Relaxed structures from a DFT study of these cases:
- MoOCl4 adsorbed on Si0.5Ge0.5(100), with OH on each dimer's Si and H on its Ge, on alternate sides of the row
- the reaction O-H* + MoOCl4 → O-MoOCl3* + HCl on Si0.5Ge0.5(100), with OH on each dimer's Si and H on its Ge, on alternate sides of the row
- the reaction Ge-H* + MoOCl4 → Ge-MoOCl3* + HCl on Si0.5Ge0.5(100), with OH on each dimer's Si and H on its Ge, on alternate sides of the row
- the reaction Ge-H* + MoOCl4 → Ge-Cl* + MoHOCl3 on Si0.5Ge0.5(100), with OH on each dimer's Si and H on its Ge, on alternate sides of the row
- the reaction MoOCl4 → MoOCl3* + Cl* (opening one of the surface's Si-Ge bonds) on Si0.5Ge0.5(100), with OH on each dimer's Si and H on its Ge, on alternate sides of the row
- the reaction Ge-H* + MoOCl4 → Ge-(MoOCl4·H)* on Si0.5Ge0.5(100), with OH on each dimer's Si and H on its Ge, on alternate sides of the row

They can include metastable forms and reference structures, such as a clean host or a free molecule. Learned potentials proposed many of the starting structures, and made any amorphous part.

A slab (Cl4Ge28H24MoO5Si28), relaxed in r2SCAN+rVV10 with the first 32 atoms held:
90
Lattice="11.0667 0 0 0 11.0667 0 0 0 30" pbc="T T F"
H 3.598 0.842 6.015
H 9.121 0.841 6.006
H 4.704 1.916 6.021
H 10.257 1.954 6.036
H 0.807 3.582 6.037
H 6.372 3.599 6.017
H 1.93 4.685 6.029
H 7.483 4.721 6.046
H 9.133 6.326 6.044
H 3.584 6.371 6
H 4.724 7.488 6.036
H 10.237 7.505 6.044
H 0.831 9.102 6.049
H 6.342 9.119 6.042
H 1.928 10.234 6.017
H 7.467 10.225 6.018
Ge 2.767 0 6.959
Ge 8.3 0 6.959
Si 0 2.767 6.959
Ge 5.533 2.767 6.959
Ge 2.767 5.533 6.959
Si 8.3 5.533 6.959
Si 0 8.3 6.959
Si 5.533 8.3 6.959
Si 1.383 1.383 8.343
Ge 6.917 1.383 8.343
Si 4.15 4.15 8.343
Ge 9.683 4.15 8.343
Si 1.383 6.917 8.343
Si 6.917 6.917 8.343
Ge 4.15 9.683 8.343
Ge 9.683 9.683 8.343
Si 2.724 2.807 9.681
Si 0.05 5.516 9.712
Ge 5.536 5.531 9.727
Ge 2.753 8.274 9.745
Si 8.259 8.302 9.695
Si 5.545 11.052 9.727
Ge 0 0.043 9.767
Ge 8.331 2.742 9.79
Ge 4.117 1.392 11.001
Ge 9.668 6.902 10.995
Si 1.367 4.131 11.136
Si 6.941 4.163 11.067
Si 1.396 9.689 11.058
Si 9.71 1.402 11.223
Ge 4.159 6.919 11.218
Ge 6.906 9.671 11.17
Ge 5.543 2.785 12.39
Si 8.294 5.537 12.375
Ge 11.059 8.316 12.389
Si 2.768 11.041 12.363
Si 0.027 2.77 12.591
Ge 2.721 5.498 12.639
Si 5.538 8.301 12.649
Ge 8.339 0.003 12.654
Si 1.428 1.268 13.804
Si 6.996 6.845 13.838
Si 4.079 9.755 13.844
Ge 9.64 4.235 13.885
Si 9.775 9.615 13.918
Ge 6.834 1.442 13.956
Ge 4.239 4.115 13.967
Ge 1.284 6.977 13.967
Ge 3.26 2.168 15.056
Ge 8.766 7.82 15.14
Si 0.482 10.596 15.128
Si 4.99 0.431 15.16
Ge 7.765 3.339 15.212
Si 6.072 5.128 15.175
Si 10.478 6.087 15.219
Ge 2.261 8.889 15.171
H 2.689 2.562 16.427
H 8.2 2.969 16.635
O 5.759 5.782 16.638
H 8.323 8.198 16.552
H 2.687 8.528 16.597
O 10.998 11.01 16.612
O 5.367 10.954 16.654
O 10.692 5.799 16.806
H 0.113 5.027 17.135
H 5.12 5.35 17.223
H 0.547 0.317 17.26
H 5.279 0.508 17.391
Cl 2.835 5.095 17.74
Cl 0.451 2.965 18.047
Cl 5.023 2.759 18.216
Cl 2.595 0.613 18.516
Mo 2.714 2.944 18.669
O 2.674 3.227 20.291

A slab (Cl4Ge28H24MoO5Si28), relaxed in r2SCAN+rVV10 with the first 32 atoms held:
90
Lattice="11.0667 0 0 0 11.0667 0 0 0 30" pbc="T T F"
H 3.598 0.842 6.015
H 9.121 0.841 6.006
H 4.704 1.916 6.021
H 10.257 1.954 6.036
H 0.807 3.582 6.037
H 6.372 3.599 6.017
H 1.93 4.685 6.029
H 7.483 4.721 6.046
H 9.133 6.326 6.044
H 3.584 6.371 6
H 4.724 7.488 6.036
H 10.237 7.505 6.044
H 0.831 9.102 6.049
H 6.342 9.119 6.042
H 1.928 10.234 6.017
H 7.467 10.225 6.018
Ge 2.767 0 6.959
Ge 8.3 0 6.959
Si 0 2.767 6.959
Ge 5.533 2.767 6.959
Ge 2.767 5.533 6.959
Si 8.3 5.533 6.959
Si 0 8.3 6.959
Si 5.533 8.3 6.959
Si 1.383 1.383 8.343
Ge 6.917 1.383 8.343
Si 4.15 4.15 8.343
Ge 9.683 4.15 8.343
Si 1.383 6.917 8.343
Si 6.917 6.917 8.343
Ge 4.15 9.683 8.343
Ge 9.683 9.683 8.343
Si 2.724 2.807 9.682
Si 0.049 5.515 9.712
Ge 5.536 5.531 9.728
Ge 2.753 8.274 9.745
Si 8.259 8.302 9.695
Si 5.545 11.052 9.727
Ge 0 0.043 9.768
Ge 8.331 2.742 9.79
Ge 4.116 1.392 11.002
Ge 9.668 6.901 10.995
Si 1.367 4.131 11.136
Si 6.941 4.163 11.067
Si 1.396 9.689 11.058
Si 9.71 1.402 11.223
Ge 4.159 6.919 11.217
Ge 6.907 9.671 11.169
Ge 5.544 2.784 12.39
Si 8.294 5.537 12.375
Ge 11.059 8.315 12.389
Si 2.767 11.042 12.364
Si 0.026 2.771 12.592
Ge 2.72 5.498 12.638
Si 5.538 8.302 12.648
Ge 8.339 0.003 12.654
Si 1.428 1.269 13.806
Si 6.996 6.846 13.837
Si 4.08 9.756 13.844
Ge 9.639 4.236 13.887
Si 9.775 9.614 13.915
Ge 6.834 1.442 13.958
Ge 4.24 4.115 13.964
Ge 1.284 6.977 13.968
Ge 3.262 2.168 15.056
Ge 8.767 7.819 15.138
Si 0.482 10.593 15.127
Si 4.992 0.43 15.159
Ge 7.764 3.339 15.213
Si 6.07 5.128 15.175
Si 10.479 6.086 15.219
Ge 2.263 8.887 15.169
H 2.694 2.568 16.427
H 8.202 2.968 16.635
O 5.752 5.783 16.636
H 8.324 8.199 16.55
H 2.69 8.528 16.596
O 10.995 11.002 16.612
O 5.365 10.947 16.652
O 10.694 5.799 16.807
H 0.115 5.027 17.133
H 5.092 5.364 17.208
H 0.543 0.304 17.262
H 5.282 0.5 17.391
Cl 2.839 5.096 17.75
Cl 0.457 2.961 18.043
Cl 5.026 2.755 18.218
Cl 2.599 0.608 18.512
Mo 2.719 2.939 18.669
O 2.676 3.218 20.292

A slab (Cl4Ge28H24MoO5Si28), relaxed in r2SCAN+rVV10 with the first 32 atoms held:
90
Lattice="11.0667 0 0 0 11.0667 0 0 0 30" pbc="T T F"
H 3.598 0.842 6.015
H 9.121 0.841 6.006
H 4.704 1.916 6.021
H 10.257 1.954 6.036
H 0.807 3.582 6.037
H 6.372 3.599 6.017
H 1.93 4.685 6.029
H 7.483 4.721 6.046
H 9.133 6.326 6.044
H 3.584 6.371 6
H 4.724 7.488 6.036
H 10.237 7.505 6.044
H 0.831 9.102 6.049
H 6.342 9.119 6.042
H 1.928 10.234 6.017
H 7.467 10.225 6.018
Ge 2.767 0 6.959
Ge 8.3 0 6.959
Si 0 2.767 6.959
Ge 5.533 2.767 6.959
Ge 2.767 5.533 6.959
Si 8.3 5.533 6.959
Si 0 8.3 6.959
Si 5.533 8.3 6.959
Si 1.383 1.383 8.343
Ge 6.917 1.383 8.343
Si 4.15 4.15 8.343
Ge 9.683 4.15 8.343
Si 1.383 6.917 8.343
Si 6.917 6.917 8.343
Ge 4.15 9.683 8.343
Ge 9.683 9.683 8.343
Si 2.726 2.809 9.674
Si 0.048 5.519 9.709
Ge 5.538 5.532 9.729
Si 8.253 8.301 9.689
Si 5.544 11.045 9.723
Ge 0.003 0.041 9.764
Ge 8.331 2.743 9.793
Ge 2.756 8.276 9.752
Ge 4.112 1.387 10.987
Ge 9.657 6.904 10.991
Si 1.383 4.146 11.127
Si 6.937 4.162 11.073
Si 1.4 9.7 11.067
Si 9.715 1.395 11.221
Ge 4.17 6.921 11.229
Ge 6.887 9.645 11.168
Ge 5.527 2.776 12.378
Si 8.276 5.552 12.381
Ge 11.051 8.32 12.375
Si 2.775 11.057 12.374
Si 0.049 2.779 12.555
Ge 2.739 5.504 12.646
Ge 8.326 11.041 12.615
Si 5.529 8.294 12.689
Si 1.449 1.313 13.804
Ge 9.679 4.25 13.83
Ge 6.814 1.39 13.911
Si 6.993 6.836 13.905
Si 9.748 9.602 13.901
Si 4.07 9.774 13.878
Ge 4.23 4.086 13.983
Ge 1.293 7 13.952
Ge 7.853 3.242 15.091
Si 6.152 4.981 15.126
Ge 2.194 8.948 15.138
Si 0.435 10.65 15.054
Si 4.972 0.473 15.171
Ge 3.239 2.191 15.154
Si 10.539 6.051 15.189
Ge 8.809 7.784 15.162
O 10.973 0.017 16.558
H 2.806 2.526 16.588
H 8.212 2.937 16.556
Cl 5.297 8.081 16.631
H 8.408 8.17 16.587
H 2.486 8.684 16.615
O 5.326 0.169 16.743
O 10.844 5.594 16.732
O 5.963 5.213 16.795
Cl 2.983 5.764 16.772
H 0.697 5.608 17.035
H 5.462 10.314 17.007
H 0.531 0.414 17.171
H 6.355 4.51 17.328
Mo 4.654 6.519 18.309
O 3.672 7.481 19.226
Cl 6.697 6.872 19.302
Cl 4.497 4.468 19.351

A slab (Cl4Ge28H24MoO5Si28), relaxed in r2SCAN+rVV10 with the first 32 atoms held:
90
Lattice="11.0667 0 0 0 11.0667 0 0 0 30" pbc="T T F"
H 3.598 0.842 6.015
H 9.121 0.841 6.006
H 4.704 1.916 6.021
H 10.257 1.954 6.036
H 0.807 3.582 6.037
H 6.372 3.599 6.017
H 1.93 4.685 6.029
H 7.483 4.721 6.046
H 9.133 6.326 6.044
H 3.584 6.371 6
H 4.724 7.488 6.036
H 10.237 7.505 6.044
H 0.831 9.102 6.049
H 6.342 9.119 6.042
H 1.928 10.234 6.017
H 7.467 10.225 6.018
Ge 2.767 0 6.959
Ge 8.3 0 6.959
Si 0 2.767 6.959
Ge 5.533 2.767 6.959
Ge 2.767 5.533 6.959
Si 8.3 5.533 6.959
Si 0 8.3 6.959
Si 5.533 8.3 6.959
Si 1.383 1.383 8.343
Ge 6.917 1.383 8.343
Si 4.15 4.15 8.343
Ge 9.683 4.15 8.343
Si 1.383 6.917 8.343
Si 6.917 6.917 8.343
Ge 4.15 9.683 8.343
Ge 9.683 9.683 8.343
Si 2.726 2.805 9.677
Si 0.045 5.519 9.71
Ge 5.539 5.534 9.725
Ge 2.757 8.278 9.746
Si 8.255 8.304 9.697
Si 5.547 11.048 9.727
Ge 0 0.039 9.764
Ge 8.331 2.737 9.79
Ge 4.116 1.387 10.997
Ge 9.661 6.906 11.001
Si 1.367 4.13 11.124
Si 6.939 4.161 11.062
Si 1.402 9.698 11.061
Si 9.697 1.377 11.224
Ge 4.184 6.939 11.219
Ge 6.901 9.663 11.18
Ge 5.545 2.775 12.38
Si 8.275 5.541 12.376
Ge 11.055 8.333 12.383
Si 2.776 11.047 12.376
Si 0.023 2.752 12.551
Ge 2.745 5.506 12.593
Si 5.548 8.314 12.689
Ge 8.33 11.041 12.673
Si 1.416 1.281 13.793
Ge 9.642 4.209 13.831
Ge 4.24 4.125 13.932
Si 7.001 6.836 13.888
Ge 1.323 6.989 13.912
Si 4.078 9.774 13.894
Ge 6.824 1.427 13.967
Si 9.774 9.593 13.954
Si 4.902 0.555 15.121
Ge 3.178 2.262 15.075
Si 10.596 5.996 15.115
Ge 8.864 7.712 15.139
Si 0.492 10.613 15.122
Ge 7.791 3.312 15.17
Si 6.085 5.063 15.174
Ge 2.244 8.886 15.163
H 2.798 2.558 16.536
O 0.189 0.071 16.649
H 8.211 2.974 16.608
O 0.048 5.58 16.624
H 8.555 7.973 16.611
H 2.625 8.522 16.602
Cl 5.736 8.524 16.631
O 5.103 0.339 16.79
O 5.751 5.371 16.751
Cl 8.062 10.829 16.787
H 5.612 6.294 17.009
H 10.366 11.007 17.004
H 4.577 0.95 17.321
H 10.478 5.239 17.258
Mo 6.38 10.087 18.31
O 7.326 9.093 19.231
Cl 4.311 9.78 19.27
Cl 6.58 1.048 19.381

A slab (Cl4Ge28H24MoO5Si28), relaxed in r2SCAN+rVV10 with the first 32 atoms held:
90
Lattice="11.0667 0 0 0 11.0667 0 0 0 30" pbc="T T F"
H 3.598 0.842 6.015
H 9.121 0.841 6.006
H 4.704 1.916 6.021
H 10.257 1.954 6.036
H 0.807 3.582 6.037
H 6.372 3.599 6.017
H 1.93 4.685 6.029
H 7.483 4.721 6.046
H 9.133 6.326 6.044
H 3.584 6.371 6
H 4.724 7.488 6.036
H 10.237 7.505 6.044
H 0.831 9.102 6.049
H 6.342 9.119 6.042
H 1.928 10.234 6.017
H 7.467 10.225 6.018
Ge 2.767 0 6.959
Ge 8.3 0 6.959
Si 0 2.767 6.959
Ge 5.533 2.767 6.959
Ge 2.767 5.533 6.959
Si 8.3 5.533 6.959
Si 0 8.3 6.959
Si 5.533 8.3 6.959
Si 1.383 1.383 8.343
Ge 6.917 1.383 8.343
Si 4.15 4.15 8.343
Ge 9.683 4.15 8.343
Si 1.383 6.917 8.343
Si 6.917 6.917 8.343
Ge 4.15 9.683 8.343
Ge 9.683 9.683 8.343
Si 2.72 2.815 9.667
Si 0.039 5.524 9.704
Ge 5.544 5.523 9.719
Ge 2.747 8.278 9.738
Si 8.262 8.303 9.693
Si 5.555 11.043 9.709
Ge -0.001 0.037 9.77
Ge 8.333 2.745 9.791
Ge 4.116 1.387 10.954
Ge 9.642 6.882 11.011
Si 1.355 4.142 11.123
Si 6.934 4.161 11.079
Si 1.394 9.682 11.078
Si 9.716 1.401 11.231
Ge 4.174 6.93 11.197
Ge 6.917 9.669 11.168
Si 2.774 0.007 12.332
Ge 5.54 2.74 12.355
Si 8.246 5.557 12.41
Ge 11.018 8.303 12.412
Si 0.047 2.773 12.567
Ge 2.788 5.445 12.592
Si 5.531 8.314 12.625
Ge 8.356 11.053 12.644
Si 1.477 1.316 13.788
Ge 1.578 7.174 13.843
Si 4.147 9.851 13.791
Ge 6.837 1.42 13.936
Ge 4.24 4.033 13.94
Ge 9.598 4.19 13.854
Si 6.922 6.861 13.89
Si 9.795 9.623 13.954
Si 0.507 10.7 15.103
Si 5.022 0.475 15.161
Ge 3.255 2.172 15.153
Ge 7.728 3.301 15.165
Si 6 5.069 15.159
Ge 8.661 7.909 15.193
Ge 2.367 9.067 15.154
Si 10.051 5.941 15.4
O 0.667 6.287 15.477
H 0.82 6.896 16.239
H 7.96 9.116 16.405
O 0.159 0.382 16.519
H 2.801 8.546 16.528
H 2.805 2.548 16.566
H 8.164 2.891 16.573
O 5.414 5.419 16.64
O 5.251 11.054 16.696
H 6.115 10.91 17.124
H 5.911 6.048 17.194
H 10.903 10.886 17.236
Cl 9.605 5.38 17.364
Cl 10.848 8.508 17.442
O 6.963 7.319 17.779
Mo 8.375 8.217 17.853
Cl 7.764 10.406 18.463
Cl 9.033 7.913 20.059

A slab (Cl4Ge28H24MoO5Si28), relaxed in r2SCAN+rVV10 with the first 32 atoms held:
90
Lattice="11.0667 0 0 0 11.0667 0 0 0 30" pbc="T T F"
H 3.598 0.842 6.015
H 9.121 0.841 6.006
H 4.704 1.916 6.021
H 10.257 1.954 6.036
H 0.807 3.582 6.037
H 6.372 3.599 6.017
H 1.93 4.685 6.029
H 7.483 4.721 6.046
H 9.133 6.326 6.044
H 3.584 6.371 6
H 4.724 7.488 6.036
H 10.237 7.505 6.044
H 0.831 9.102 6.049
H 6.342 9.119 6.042
H 1.928 10.234 6.017
H 7.467 10.225 6.018
Ge 2.767 0 6.959
Ge 8.3 0 6.959
Si 0 2.767 6.959
Ge 5.533 2.767 6.959
Ge 2.767 5.533 6.959
Si 8.3 5.533 6.959
Si 0 8.3 6.959
Si 5.533 8.3 6.959
Si 1.383 1.383 8.343
Ge 6.917 1.383 8.343
Si 4.15 4.15 8.343
Ge 9.683 4.15 8.343
Si 1.383 6.917 8.343
Si 6.917 6.917 8.343
Ge 4.15 9.683 8.343
Ge 9.683 9.683 8.343
Si 2.726 2.806 9.681
Si 0.045 5.519 9.714
Ge 5.536 5.531 9.727
Ge 2.753 8.277 9.747
Si 8.258 8.304 9.696
Si 5.548 11.048 9.724
Ge 0.001 0.042 9.768
Ge 8.333 2.739 9.79
Ge 4.121 1.385 10.994
Ge 9.662 6.907 11.003
Si 1.366 4.132 11.131
Si 6.934 4.152 11.062
Si 1.405 9.701 11.064
Si 9.709 1.396 11.226
Ge 4.163 6.924 11.217
Ge 6.906 9.669 11.173
Ge 5.544 2.765 12.386
Si 8.278 5.53 12.369
Ge 11.062 8.331 12.388
Si 2.781 11.053 12.375
Si 0.03 2.767 12.584
Ge 2.731 5.494 12.628
Ge 8.334 0.001 12.664
Si 5.531 8.314 12.659
Si 1.455 1.297 13.809
Si 6.963 6.823 13.839
Ge 4.223 4.077 13.946
Ge 9.633 4.228 13.863
Ge 1.305 6.99 13.944
Si 9.793 9.637 13.932
Si 4.089 9.777 13.871
Ge 6.829 1.435 13.976
Ge 8.81 7.763 15.052
Si 0.516 10.642 15.127
Si 4.952 0.499 15.197
Ge 3.218 2.21 15.158
Ge 7.772 3.345 15.208
Si 6.026 5.085 15.171
Si 10.549 6.035 15.184
Ge 2.259 8.893 15.174
H 8.264 8.18 16.425
O 0.195 0.239 16.589
H 2.778 2.575 16.576
H 8.207 2.976 16.631
O 5.452 5.487 16.645
H 2.679 8.52 16.6
O 11.008 5.572 16.679
O 5.188 0.195 16.781
H 5.99 10.819 17.099
H 5.903 6.141 17.2
H 10.864 10.738 17.265
H 10.413 5.755 17.423
Cl 8.195 10.67 17.777
Cl 6.043 8.298 18.104
Cl 10.592 8.562 18.234
Cl 8.424 6.168 18.527
Mo 8.296 8.51 18.702
O 8.233 8.776 20.326

A slab (Cl4Ge28H24MoO5Si28, net moment 1 μB), relaxed in r2SCAN+rVV10 with the first 32 atoms held:
90
Lattice="11.0667 0 0 0 11.0667 0 0 0 30" pbc="T T F"
H 3.598 0.842 6.015
H 9.121 0.841 6.006
H 4.704 1.916 6.021
H 10.257 1.954 6.036
H 0.807 3.582 6.037
H 6.372 3.599 6.017
H 1.93 4.685 6.029
H 7.483 4.721 6.046
H 9.133 6.326 6.044
H 3.584 6.371 6
H 4.724 7.488 6.036
H 10.237 7.505 6.044
H 0.831 9.102 6.049
H 6.342 9.119 6.042
H 1.928 10.234 6.017
H 7.467 10.225 6.018
Ge 2.767 0 6.959
Ge 8.3 0 6.959
Si 0 2.767 6.959
Ge 5.533 2.767 6.959
Ge 2.767 5.533 6.959
Si 8.3 5.533 6.959
Si 0 8.3 6.959
Si 5.533 8.3 6.959
Si 1.383 1.383 8.343
Ge 6.917 1.383 8.343
Si 4.15 4.15 8.343
Ge 9.683 4.15 8.343
Si 1.383 6.917 8.343
Si 6.917 6.917 8.343
Ge 4.15 9.683 8.343
Ge 9.683 9.683 8.343
Si 2.725 2.806 9.683
Si 0.05 5.516 9.715
Ge 5.536 5.531 9.729
Ge 2.752 8.274 9.746
Si 8.26 8.302 9.698
Si 5.546 11.052 9.73
Ge -0.001 0.043 9.77
Ge 8.33 2.743 9.791
Ge 4.118 1.392 11.004
Ge 9.67 6.902 10.999
Si 1.368 4.131 11.137
Si 6.942 4.164 11.067
Si 1.395 9.687 11.058
Si 9.707 1.403 11.223
Ge 4.158 6.92 11.219
Ge 6.907 9.671 11.172
Ge 5.544 2.789 12.391
Si 8.297 5.536 12.379
Ge 11.06 8.316 12.396
Si 2.768 11.038 12.362
Si 0.026 2.77 12.6
Ge 8.337 0.006 12.666
Ge 2.721 5.496 12.651
Si 5.538 8.302 12.659
Si 1.432 1.266 13.8
Si 6.998 6.843 13.841
Si 4.077 9.757 13.849
Ge 9.635 4.232 13.893
Si 9.778 9.619 13.924
Ge 6.829 1.448 13.962
Ge 4.241 4.113 13.97
Ge 1.284 6.978 13.974
Ge 3.251 2.175 15.066
Si 0.483 10.605 15.146
Si 4.976 0.441 15.185
Ge 7.753 3.347 15.241
Si 6.061 5.137 15.196
Si 10.467 6.092 15.247
Ge 8.761 7.827 15.15
Ge 2.259 8.895 15.193
H 2.623 2.605 16.388
O 5.735 5.82 16.634
H 8.309 8.213 16.557
H 2.694 8.524 16.613
O 10.987 11.031 16.615
H 8.204 2.963 16.653
O 5.38 10.952 16.661
O 10.676 5.805 16.826
H 0.083 5.026 17.172
H 5.017 5.46 17.183
H 0.53 0.341 17.271
H 5.217 0.474 17.415
Cl 2.849 5.14 17.652
Cl 0.444 3.009 17.987
Cl 5.038 2.767 18.096
Cl 2.584 0.622 18.426
Mo 2.727 2.977 18.634
O 2.708 3.259 20.255

A slab (Ge28H24O4Si28), relaxed in r2SCAN+rVV10 with the first 32 atoms held:
84
Lattice="11.0667 0 0 0 11.0667 0 0 0 30" pbc="T T F"
H 3.598 0.842 6.015
H 9.121 0.841 6.006
H 4.704 1.916 6.021
H 10.257 1.954 6.036
H 0.807 3.582 6.037
H 6.372 3.599 6.017
H 1.93 4.685 6.029
H 7.483 4.721 6.046
H 9.133 6.326 6.044
H 3.584 6.371 6
H 4.724 7.488 6.036
H 10.237 7.505 6.044
H 0.831 9.102 6.049
H 6.342 9.119 6.042
H 1.928 10.234 6.017
H 7.467 10.225 6.018
Ge 2.767 0 6.959
Ge 8.3 0 6.959
Si 0 2.767 6.959
Ge 5.533 2.767 6.959
Ge 2.767 5.533 6.959
Si 8.3 5.533 6.959
Si 0 8.3 6.959
Si 5.533 8.3 6.959
Si 1.383 1.383 8.343
Ge 6.917 1.383 8.343
Si 4.15 4.15 8.343
Ge 9.683 4.15 8.343
Si 1.383 6.917 8.343
Si 6.917 6.917 8.343
Ge 4.15 9.683 8.343
Ge 9.683 9.683 8.343
Si 2.723 2.808 9.674
Si 0.047 5.516 9.702
Ge 5.537 5.529 9.722
Ge 2.755 8.276 9.742
Si 8.257 8.305 9.688
Si 5.547 11.05 9.714
Ge 0 0.042 9.762
Ge 8.333 2.739 9.787
Ge 4.116 1.388 10.988
Ge 9.662 6.904 10.99
Si 1.364 4.131 11.129
Si 6.937 4.159 11.065
Si 1.399 9.697 11.059
Si 9.716 1.396 11.226
Ge 4.165 6.915 11.218
Ge 6.905 9.67 11.165
Ge 5.538 2.771 12.377
Si 8.283 5.541 12.364
Ge 11.055 8.322 12.373
Si 2.773 11.054 12.359
Si 0.034 2.768 12.57
Ge 2.725 5.492 12.608
Si 5.538 8.307 12.631
Ge 8.338 11.061 12.631
Si 1.445 1.286 13.811
Si 6.988 6.848 13.84
Si 4.088 9.767 13.839
Ge 6.833 1.427 13.947
Ge 4.225 4.091 13.949
Ge 9.644 4.238 13.858
Ge 1.291 6.978 13.937
Si 9.769 9.611 13.914
Si 4.986 0.457 15.13
Ge 3.251 2.179 15.124
Si 6.068 5.095 15.124
Ge 8.79 7.79 15.127
Ge 2.265 8.88 15.117
Si 0.493 10.594 15.079
Ge 7.778 3.325 15.154
Si 10.518 6.061 15.157
H 2.822 2.511 16.572
H 8.181 2.99 16.602
O 5.721 5.668 16.642
H 8.363 8.161 16.555
H 2.661 8.545 16.565
O 0.007 11.025 16.607
O 5.271 0.1 16.724
O 10.807 5.702 16.748
H 0.363 4.994 16.93
H 5.923 10.487 16.917
H 0.679 0.327 17.185
H 5.465 5.022 17.305

A slab (Ge28H24O4Si28), relaxed in r2SCAN+rVV10 with the first 32 atoms held:
84
Lattice="11.0667 0 0 0 11.0667 0 0 0 30" pbc="T T F"
H 3.598 0.842 6.015
H 9.121 0.841 6.005
H 4.704 1.916 6.021
H 10.257 1.954 6.036
H 0.807 3.582 6.037
H 6.372 3.599 6.017
H 1.93 4.685 6.029
H 7.483 4.721 6.046
H 9.133 6.326 6.044
H 3.584 6.371 6
H 4.724 7.489 6.036
H 10.237 7.505 6.044
H 0.831 9.102 6.049
H 6.342 9.119 6.042
H 1.928 10.234 6.017
H 7.467 10.225 6.018
Ge 2.767 0 6.959
Ge 8.3 0 6.959
Si 0 2.767 6.959
Ge 5.533 2.767 6.959
Ge 2.767 5.533 6.959
Si 8.3 5.533 6.959
Si 0 8.3 6.959
Si 5.533 8.3 6.959
Si 1.383 1.383 8.343
Ge 6.917 1.383 8.343
Si 4.15 4.15 8.343
Ge 9.683 4.15 8.343
Si 1.383 6.917 8.343
Si 6.917 6.917 8.343
Ge 4.15 9.683 8.343
Ge 9.683 9.683 8.343
Si 2.723 2.809 9.674
Si 0.047 5.517 9.702
Ge 5.536 5.53 9.721
Ge 2.755 8.276 9.742
Si 8.257 8.304 9.687
Si 5.547 11.05 9.715
Ge 0.002 0.041 9.761
Ge 8.334 2.739 9.787
Ge 4.114 1.387 10.987
Ge 9.663 6.904 10.99
Si 1.365 4.132 11.129
Si 6.937 4.161 11.063
Si 1.399 9.696 11.061
Si 9.719 1.395 11.224
Ge 4.165 6.915 11.219
Ge 6.904 9.667 11.165
Ge 5.531 2.779 12.372
Si 8.282 5.543 12.363
Ge 11.054 8.322 12.376
Si 2.772 11.054 12.362
Si 0.037 2.767 12.569
Ge 2.724 5.493 12.611
Si 5.537 8.305 12.634
Ge 8.343 11.057 12.626
Si 1.448 1.288 13.815
Si 6.989 6.85 13.843
Si 4.084 9.764 13.839
Ge 6.836 1.431 13.925
Ge 9.647 4.239 13.852
Ge 1.291 6.979 13.941
Si 9.768 9.61 13.917
Ge 4.22 4.09 13.955
Si 5.017 0.434 15.115
Ge 3.266 2.164 15.127
Ge 7.777 3.326 15.143
Si 6.068 5.096 15.122
Ge 8.788 7.79 15.133
Ge 2.263 8.882 15.124
Si 0.491 10.597 15.08
Si 10.513 6.061 15.156
H 2.835 2.496 16.575
H 8.17 2.983 16.595
O 5.734 5.66 16.644
H 8.361 8.157 16.559
H 2.66 8.55 16.572
O 0.003 11.031 16.607
O 10.801 5.686 16.745
O 5.382 11.008 16.657
H 0.336 4.958 16.92
H 6.215 0.246 17.024
H 0.682 0.313 17.191
H 5.475 5.018 17.308

A slab (Cl3Ge28H23MoO5Si28), relaxed in r2SCAN+rVV10 with the first 32 atoms held:
88
Lattice="11.0667 0 0 0 11.0667 0 0 0 30" pbc="T T F"
H 3.598 0.842 6.015
H 9.121 0.841 6.005
H 4.704 1.916 6.021
H 10.257 1.954 6.036
H 0.807 3.582 6.037
H 6.372 3.599 6.017
H 1.93 4.685 6.029
H 7.483 4.721 6.046
H 9.133 6.326 6.044
H 3.584 6.371 6
H 4.724 7.489 6.036
H 10.237 7.505 6.044
H 0.831 9.102 6.049
H 6.342 9.119 6.042
H 1.928 10.234 6.017
H 7.467 10.225 6.018
Ge 2.767 0 6.959
Ge 8.3 0 6.959
Si 0 2.767 6.959
Ge 5.533 2.767 6.959
Ge 2.767 5.533 6.959
Si 8.3 5.533 6.959
Si 0 8.3 6.959
Si 5.533 8.3 6.959
Si 1.383 1.383 8.343
Ge 6.917 1.383 8.343
Si 4.15 4.15 8.343
Ge 9.683 4.15 8.343
Si 1.383 6.917 8.343
Si 6.917 6.917 8.343
Ge 4.15 9.683 8.343
Ge 9.683 9.683 8.343
Si 2.722 2.808 9.679
Si 0.047 5.513 9.709
Ge 5.532 5.532 9.722
Ge 2.754 8.278 9.745
Si 8.258 8.305 9.688
Si 5.542 11.052 9.721
Ge 0.005 0.041 9.765
Ge 8.338 2.739 9.79
Ge 4.106 1.385 10.997
Ge 9.663 6.904 10.989
Si 1.363 4.126 11.139
Si 6.934 4.16 11.056
Si 1.403 9.7 11.067
Si 9.733 1.405 11.227
Ge 4.154 6.911 11.22
Ge 6.906 9.669 11.162
Ge 5.535 2.778 12.368
Si 8.271 5.549 12.358
Ge 11.062 8.314 12.374
Si 2.758 11.062 12.387
Si 0.049 2.764 12.609
Ge 2.72 5.482 12.633
Si 5.531 8.305 12.628
Ge 8.352 11.064 12.622
Ge 9.625 4.24 13.848
Si 6.966 6.843 13.837
Si 4.084 9.756 13.834
Si 1.46 1.293 13.882
Ge 6.843 1.427 13.915
Si 9.798 9.627 13.896
Ge 4.222 4.074 13.956
Ge 1.295 6.984 13.96
Si 5.032 0.415 15.113
Ge 7.758 3.338 15.139
Si 6.039 5.086 15.141
Si 10.467 6.099 15.141
Ge 8.741 7.848 15.101
Si 0.504 10.58 15.14
Ge 3.314 2.155 15.164
Ge 2.277 8.877 15.151
H 8.321 8.248 16.516
H 2.987 2.486 16.621
H 8.16 2.979 16.58
H 2.692 8.516 16.581
O 5.416 10.889 16.605
O 5.562 5.486 16.66
O 10.695 5.731 16.718
O 0.099 10.882 16.699
Cl 0.239 2.963 16.847
H 0.009 0.734 16.992
H 5.774 0.421 17.266
H 6.256 5.633 17.318
Mo 10.275 4.608 18.192
Cl 8.339 5.88 18.461
Cl 9.174 2.85 19.214
O 0.291 5.078 19.346
